monoclinic Os3Pd4 in C2/m was studied in DFT (PBEsol), where its elastic Debye temperature θD equals 396.5 K. Within HISS, K3MnCl5 in I4/mcm is found to have an elastic Debye temperature θD of 198.5 K. Within DFT (PBEsol), B4NP2As in Pm is found to have an elastic Debye temperature θD of 913.1 K. Y4PbPTe2 in Imma was studied in DFT (PBEsol), where its elastic Debye temperature θD equals 273.2 K. Within r2SCAN meta-GGA, tetragonal CdHf2Mo in P4/mmm is found to have an elastic Debye temperature θD of 254.9 K. Within r2SCAN meta-GGA, ZrCo5 in F-43m is found to have an elastic Debye temperature θD of 381.3 K. As measured, CaVO3 (Pnma) has a Debye temperature of 368 K. Within r2SCAN meta-GGA, orthorhombic CaVO3 in Pnma is found to have an elastic Debye temperature θD of 766.0 K. Within r2SCAN meta-GGA, monoclinic AgBiCsRb in P2_1/m is found to have an elastic Debye temperature θD of 103.2 K. Within r2SCAN meta-GGA, tetragonal AlNb2W in P4/mmm is found to have an elastic Debye temperature θD of 372.8 K. Within DFT (PBEsol), orthorhombic BaCu2Ga5 in Immm is found to have an elastic Debye temperature θD of 296.8 K. tetragonal Mo3Ta4 in I4mm was studied in PET-OMAD-S (machine-learned potential), where its elastic Debye temperature θD equals 272.9 K. ScNbO4 in C2/c was studied in SevenNet-0 (machine-learned potential), where its elastic Debye temperature θD equals 483.5 K.